{"compound": "amorphous In-Zn oxide (In:Zn = 5:1)", "system": "O atom (neighbours Zn at 1.92 Å (which has 4 O), Zn at 2.07 Å (5 O), In at 2.08 Å (5 O)), defect-free, quenched sample 7, 1 eV broadening, energy scale calibrated to ZnO's measured peak", "method": "r2SCAN with a full core hole", "remark": "not checked against measurements; a learned potential made the glass", "oxygen K-shell absorption cross-section σ at the spectrum's only peak [Mb]": 1.06}
{"compound": "amorphous indium-gallium oxide (3:1 In:Ga)", "system": "mean spectrum of 8 random O atoms, melt-quench model no. 7, without defects, 1 eV smearing, energy calibration from the experimental ZnO peak position", "method": "r2SCAN with a full core hole", "remark": "not checked against measurements; a learned potential made the glass", "O K-edge absorption intensity at the top of peak 1 of 2 (as a cross section) [Mb]": 1.07, "O K-edge XANES peak height (absolute cross section, 2nd of 2 peaks) [Mb]": 0.74}
{"compound": "amorphous indium-gallium oxide (1:2 In:Ga)", "system": "O atom (of a hydroxyl; neighbours In at 2.13 Å (which has 6 O), In at 2.17 Å (6 O); H at 0.980 Å; 0.98 Å from the defect) at interstitial H (charge +1; as a hydroxyl; nearest metals Ga at 2.4 Å, In at 2.5 Å, Ga at 2.6 Å, In at 2.7 Å and Ga at 2.8 Å), 1 eV broadening applied, energy calibrant: measured ZnO peak", "method": "r2SCAN with half a core hole", "remark": "not checked against measurements; a learned potential made the glass", "oxygen K-shell absorption cross-section σ at the spectrum's only peak [Mb]": 1.49}
{"compound": "amorphous In-Ga-Zn oxide (In:Ga:Zn = 4:2:3)", "system": "O atom (neighbours Zn at 1.95 Å (which has 4 O), Ga at 1.97 Å (5 O), In at 2.07 Å (5 O)), defect-free, quenched sample 6, 1 eV broadening, energy scale calibrated to ZnO's measured peak", "method": "LAK with a full core hole on r2SCAN geometries", "remark": "not checked against measurements; a learned potential made the glass", "O K-edge absorption intensity at the top of peak 1 of 5 (as a cross section) [Mb]": 0.78, "O K-edge XANES peak height (absolute cross section, 2nd of 5 peaks) [Mb]": 0.81, "O K-edge XAS peak height (absolute cross section, 3rd of 5 peaks) [Mb]": 0.58, "cross section at the 4th of 5 maxima in the O K-edge XANES [Mb]": 0.80, "cross section at the 5th of 5 maxima in the O K-edge XANES [Mb]": 0.36}
{"compound": "amorphous Ga-Zn oxide (Ga:Zn = 2:1)", "system": "mean spectrum of 8 random O atoms, defect-free, quenched sample 2, 1 eV broadening, energy scale calibrated to ZnO's measured peak", "method": "r2SCAN with half a core hole", "remark": "not checked against measurements; a learned potential made the glass", "oxygen K-shell absorption cross-section σ at the spectrum's only peak [Mb]": 1.09}
{"compound": "In-Ga-Zn oxide (amorphous, 3:1:1 metal atomic ratio)", "system": "O atom (neighbours Zn at 1.97 Å (which has 4 O), In at 2.10 Å (5 O), In at 2.20 Å (6 O)), melt-quench model no. 5, without defects, 1 eV smearing, energy calibration from the experimental ZnO peak position", "method": "r2SCAN with half a core hole", "remark": "not checked against measurements; a learned potential made the glass", "O K-edge absorption intensity at the top of peak 1 of 2 (as a cross section) [Mb]": 1.21, "O K-edge XANES peak height (absolute cross section, 2nd of 2 peaks) [Mb]": 0.95}
{"compound": "In-Ga-Zn oxide (amorphous, 2:1:3 metal atomic ratio)", "system": "O atom (neighbours Zn at 1.93 Å (which has 5 O), Zn at 2.02 Å (4 O), Zn at 2.09 Å (5 O), In at 2.17 Å (6 O)), melt-quench model no. 4, without defects, 1 eV smearing, energy calibration from the experimental ZnO peak position", "method": "LAK with a full core hole on r2SCAN geometries", "remark": "not checked against measurements; a learned potential made the glass", "O K-edge absorption intensity at the top of peak 1 of 3 (as a cross section) [Mb]": 1.00, "O K-edge XANES peak height (absolute cross section, 2nd of 3 peaks) [Mb]": 1.09, "O K-edge XAS peak height (absolute cross section, 3rd of 3 peaks) [Mb]": 0.36}
{"compound": "amorphous indium-gallium oxide (1:1 In:Ga)", "system": "O atom (of a hydroxyl; neighbours Ga at 2.10 Å (which has 5 O), In at 2.19 Å (6 O), In at 2.28 Å (6 O); H at 0.975 Å; 0.98 Å from the defect) at interstitial H (charge +1; as a hydroxyl; nearest metals In at 2.5 Å, Ga at 2.7 Å, In at 2.7 Å, In at 2.8 Å and Ga at 2.9 Å), 1 eV broadening applied, energy calibrant: measured ZnO peak", "method": "LAK with a full core hole on r2SCAN geometries", "remark": "not checked against measurements; a learned potential made the glass", "oxygen K-shell absorption cross-section σ at the spectrum's only peak [Mb]": 1.31}